DFT results

Formula & Symmetry & Case & Functional & Workfunction [eV] \\
\hline
SrPdAl3 & - & (100) film, about 13 Å thick, with Ga for the outermost Al & DFT-PBEsol & 3.80 \\
Co3PtPd2 & - & (100) film, about 11 Å thick (on the ordered crystal's own axes), with Ni for the outermost Pd & hybrid DFT (HSE06) & 4.03 \\
Sr3Au2Ga4 & C2/m, #12 & (010) face, 6.7 Å film & DFT-PBEsol & 3.30 \\
LuSn2 & Cmcm, #63 & (001) face, 10.6 Å film & HSE12 & 3.98 \\